DFT results

[DFT-LDA] ordered ZnS0.625Se0.125Te0.25 (#156), neutral Zn monovacancy (site 3 of 8), 48-atom cell (remark: doubtful): M_tot per cell = 0.000 μB
[hybrid DFT (HSE06)] ordered Hf2.5Zr0.5N2O3 (#8), F-for-O substitution (site 2 of 6), 8.33% F (remark: doubtful): M_tot per cell = 0.000 μB, maximum site-projected spin moment = 0.000 μB
[DFT (r2SCAN)] hexagonal diamond Si (#194), Mn at a substitutional site, 1 in 72: M_tot per cell = 3.001 μB, maximum site-projected spin moment = 3.505 μB
[DFT-LDA] trirutile MgBi2O6, Pb-for-Bi substitution, 25% Pb (remark: doubtful): M_tot per cell = 0.194 μB, maximum site-projected spin moment = 0.017 μB
[r2SCAN+D3(BJ)] O6 Sc2 V1 Zn1 (#1), neutral O monovacancy (site 5 of 6), 30-atom cell: M_tot per cell = 5 μB, maximum site-projected spin moment = 1.506 μB
[r2SCAN+D4] ordered AlTeCl0.5I0.5 (#8), neutral Cl monovacancy, 36-atom cell: M_tot per cell = 1 μB, maximum site-projected spin moment = 0.349 μB
[TASK] Cd5S4Se (I-4), neutral Cd vacancy (next to 4 S), 30-atom cell (remark: doubtful: the moment doesn't fit the electron count, so bands are partly filled on this k-mesh): M_tot per cell = 1.775 μB, maximum site-projected spin moment = 0.168 μB
[DFT-LDA] Cd1 Mg1 Te6 Zn4 (#1), neutral H in an interstitial position, 36-atom cell (remark: doubtful: the moment doesn't fit the electron count, so bands are partly filled on this k-mesh): M_tot per cell = 0.889 μB, maximum site-projected spin moment = 0.313 μB
[BLYP] Ac1 H1 Li1 Sb1 (#156), neutral H monovacancy, 32-atom cell: M_tot per cell = 0.907 μB, maximum site-projected spin moment = 0.058 μB
[DFT (r2SCAN)] Ba1 Cr1 F6 In1 (#156), neutral In-on-Ba antisite defect, 54-atom cell: M_tot per cell = 17 μB, maximum site-projected spin moment = 2.531 μB
[TASK] Br5 Cs3 Fe1 (#140), Bi-for-Fe substitution, 1 in 4: M_tot per cell = 13 μB, maximum site-projected spin moment = 3.529 μB
[hybrid DFT (HSE06)] Sr2FeAlO6 (P4/mmm), neutral Al vacancy, 40-atom cell (remark: doubtful): M_tot per cell = 9.095 μB
[DFT (r2SCAN)] monoclinic BaCO3, B-for-C substitution, 1 in 8: M_tot per cell = 1 μB, maximum site-projected spin moment = 0.308 μB
[DFT (PBEsol)] C1 O3 Sr1 (#44), B-for-C substitution, 1 in 8: M_tot per cell = 1 μB, maximum site-projected spin moment = 0.228 μB
[BEEF-vdW] O2 Si1 (#12), P-for-Si substitution (site 1 of 3), 1 in 12: M_tot per cell = 1 μB, maximum site-projected spin moment = 0.195 μB
[DFT (r2SCAN)] Mg2BiVO6 (Cmcm), Cl substituting for O (4-fold site), 1 in 24: M_tot per cell = 1 μB, maximum site-projected spin moment = 0.381 μB
[DFT-LDA] F13 K1 Sb4 (#82), neutral F monovacancy (site 3 of 4), 36-atom cell: M_tot per cell = 1 μB, maximum site-projected spin moment = 0.888 μB
[DFT (r2SCAN)] ordered Ga0.75Al0.25N (#42), neutral N monovacancy (site 1 of 4), 32-atom cell: M_tot per cell = 1 μB, maximum site-projected spin moment = 0.098 μB
[DFT-LDA] Br6 Mg2 Ni1 (#12), S-for-Br substitution (next to 2 Mg and 1 Ni), 1 in 18: M_tot per cell = 5 μB, maximum site-projected spin moment = 1.323 μB
[DFT (PBEsol)] Gd2 O7 Si2 (#12), neutral H in an interstitial position, 33-atom cell: M_tot per cell = 41 μB, maximum site-projected spin moment = 6.738 μB
[v2-sregTM] ordered Rb2S0.5Se0.5 (#166), Ba-for-Rb substitution (10-fold site), 1 in 16 (remark: doubtful: the moment doesn't fit the electron count, so bands are partly filled on this k-mesh): M_tot per cell = 0.669 μB, maximum site-projected spin moment = 0.011 μB
[DFT (r2SCAN)] CaMgSc4O8 (R3m), Ti substituting for Sc (4-fold site), 1 in 16: M_tot per cell = 1 μB, maximum site-projected spin moment = 0.653 μB
[DFT (PBEsol)] Cr3 Ga1 Mg2 S8 (#166), neutral Cr-on-Mg antisite defect, 28-atom cell (remark: not the ground state): M_tot per cell = 21.91 μB, maximum site-projected spin moment = 3.201 μB
[DFT (r2SCAN)] F6 Hf1 Mn1 (#225), neutral Mn-on-Hf antisite defect, 32-atom cell: M_tot per cell = 23 μB, maximum site-projected spin moment = 4.452 μB